DD-RSH-CAM gives Al3Ga3P4Sb2 (Cm, no. 8) a theoretical widest gap near the Fermi level of 1.421 eV and a theoretical gap between filled and empty levels of 1.421 eV.